## Cu$_{2}$CdGeTe$_{4}$ [I$\bar{4}$2m], +4.5% shear strain between [110] and [001]
HSE06 results
calculated lowest direct bandgap: 0.641 eV
strain energy E$_{s}$: 5.091 meV atom⁻¹
σ$_{shear}$: 1.428 GPa

## PbSn$_{2}$ZnSe$_{4}$ [Pmm2]
r2SCAN results
average volume per atom: 26.9 Å^3/atom

## Fe$_{5}$PtNi$_{6}$ [Cmmm]
r2SCAN results
net magnetic moment μ: 1.58 Bohr magnetons per atom

## C6Cl4O2 [P21/c], at 4.5 GPa
r2SCAN+D3(BJ) results
distance from carbon to the furthest atom in its first coordination sphere: 1.475 angstrom
(V − V$_{0}$)/V$_{0}$: -16.71 %